At the r2SCAN+rVV10 level, the etch step (*O)3SiF + HCl(g) → (*O)2SiClF + *OH (HCl breaking the Si-O back bond; once the site has reacted with 1 HF) on bare α-quartz SiO₂(0001) reconstructed into surface Si–O–Si bridges (1.44 nm² slab model) shows a Si-Cl distance at the transition state (a bond that the reaction forms) of 2.44 Å, a O-H distance at the transition state (a bond that the reaction forms) of 1.09 Å, a Cl-H distance at the transition state (a bond that the reaction breaks) of 1.71 Å, a Si-O distance at the transition state (a bond that the reaction breaks) of 1.74 Å and a lower bound on the transition state's imaginary frequency of 257 cm-1.